Q: What does PBEsol ΔSCF on r2SCAN+rVV10 geometries give for a C atom (in C8H25N4Sn; bonded to 3 H and N; C-N 1.45 Å; one of 6 alike) of reacted Sn(NMe2)4 (turned into C8H25N4Sn (with H from the slab, on Hf and O)) on (-111)-oriented monoclinic HfO2 with a hydroxylated surface holding 2.3 terminal OH, 2.3 bridged OH and 2.3 H2O per square nanometre (coverage 0.76 per nm²) (remark: not checked against measurements; other products may be lower)?
A: The core-level C 1s binding-energy shift (relative to C bonded to 3 H and N in gaseous Sn(NMe2)4) is -0.79 eV.

Q: What does r2SCAN ΔSCF on r2SCAN+rVV10 geometries give for a C atom (in a molecule with no bond to the surface; bonded to 3 H and S) of intact adsorbed MeSO3H on low-cristobalite SiO2 (101) facet carrying trimethylsilyloxy groups at 2.4/nm² and OH at 2.4/nm² (coverage 0.61 per nm²) (remark: not checked against measurements; one of several forms of this termination)?
A: The core-level C 1s binding-energy shift (relative to C bonded to 3 H and S in gaseous MeSO3H) is -1.23 eV, the initial-state part of the C 1s shift (relative to C bonded to 3 H and S in gaseous MeSO3H) is -0.32 eV and the final-state (screening) part of the C 1s shift (relative to C bonded to 3 H and S in gaseous MeSO3H) is -0.91 eV.